| Formula | Symmetry | Case | Method | Remark | Result |
|---|---|---|---|---|---|
| Y3CuGeSe7 | P63 | Ge vacancy | DFT-HSE06 | - | E(+/2+) - E_VBM 0.80 eV; E_CBM - E(+/2+) 1.26 eV; E(0/+) - E_VBM 0.87 eV; E_CBM - E(0/+) 1.19 eV; E(2−/0) - E_VBM 1.01 eV; E_CBM - E(2−/0) 1.05 eV |
| Sb2O3 | Pccn, #56 | F_O defect, site 4c at 0.25 0.25 0.52 | DFT-HSE06 | - | E(−/+) - E_VBM 2.59 eV; E_CBM - E(−/+) 0.60 eV |
| InAsS4 | I-4, #82 | Cr_In defect | r²SCAN+rVV10 with HSE06 band edges | further charges may be stable | E(+/2+) - E_VBM 0.06 eV; E_CBM - E(+/2+) 2.88 eV; E(0/+) - E_VBM 0.93 eV; E_CBM - E(0/+) 2.01 eV; E(−/0) - E_VBM 1.91 eV; E_CBM - E(−/0) 1.03 eV |
| LiAsF6 | R-3, #148 | Si_As defect | DD-RSH-CAM | further charges may be stable | E(−/0) - E_VBM 5.46 eV; E_CBM - E(−/0) 8.09 eV |
| ZrSnS3 | Pnma, #62 | Zr_Sn defect | r²SCAN+rVV10 with HSE06 band edges | further charges may be stable | E(+/2+) - E_VBM 1.00 eV; E_CBM - E(+/2+) 0.53 eV |
| Cd4BeSe5 | I-4, #82 | Se_i defect | DFT-HSE06 | - | E(+/2+) - E_VBM 0.33 eV; E_CBM - E(+/2+) 1.64 eV; E(0/+) - E_VBM 0.47 eV; E_CBM - E(0/+) 1.50 eV |
| Li2HPO3·H2O | P2_1/c, #14 | Ca_Li defect, site 4e at 0.19 0.68 0.61 | DFT-HSE06 | - | E(−/+) - E_VBM 5.70 eV; E_CBM - E(−/+) 2.22 eV |
| α-quartz GeO2 | - | H_i-Vac_Ge pair | DFT-HSE06 | v_Ge–H_i(+1) can rearrange into a lower defect; v_Ge–H_i can rearrange into a lower defect | E(0/+) - E_VBM 2.29 eV; E_CBM - E(0/+) 3.17 eV |
| α-SrAl2O4 | - | Li_Sr defect, site 2a at 0.2 0 0.03 | r²SCAN with HSE06 band edges | further charges may be stable | E(−/0) - E_VBM 1.68 eV; E_CBM - E(−/0) 4.28 eV |
| M-Nb2O5 | I4/mmm | O vacancy, site 16l at 0.07 0.21 0 | r²SCAN with HSE06 band edges | further charges may be stable; By its imaginary polar vibration the perfect crystal would distort at 0 K, and these numbers are for the undistorted form | E(+/2+) - E_VBM 2.84 eV; E_CBM - E(+/2+) 0.01 eV; E(0/+) - E_VBM 2.85 eV; E_CBM - E(0/+) 0.00 eV |
| Si2N2O | Cmc2_1, #36 | P_Si-F_O pair | DFT-HSE06 | - | E(+/2+) - E_VBM 2.05 eV; E_CBM - E(+/2+) 4.56 eV; E(0/+) - E_VBM 2.25 eV; E_CBM - E(0/+) 4.36 eV; E(2−/0) - E_VBM 5.27 eV; E_CBM - E(2−/0) 1.34 eV |
| Li2GeO3 | Cmc2_1, #36 | F_O defect, site 8b at 0.15 0.18 0.4 | r²SCAN with HSE06 band edges | - | E(−/+) - E_VBM 4.04 eV; E_CBM - E(−/+) 1.63 eV |
| Bi14Mo5O36 | C2, #5 | H_i defect | r²SCAN with HSE06 band edges | further charges may be stable | E(0/+) - E_VBM 2.83 eV; E_CBM - E(0/+) 0.81 eV; E(−/0) - E_VBM 2.83 eV; E_CBM - E(−/0) 0.81 eV |
| diamond cubic Si | Fd-3m, #227 | H_i defect | r²SCAN with HSE06 band edges | further charges may be stable | E(−/+) - E_VBM 0.84 eV; E_CBM - E(−/+) 0.31 eV |
| Hg(NO3)(OH) | P2_1/c, #14 | F_O defect, site 4e at 0.11 0.63 0.9 | DD-RSH-CAM | - | E(−/+) - E_VBM 3.89 eV; E_CBM - E(−/+) 1.97 eV |
| ZnGa2Se4 | P-42m | Si on Ga's site | DD-RSH-CAM | - | E(0/+) - E_VBM 2.58 eV; E_CBM - E(0/+) 0.02 eV |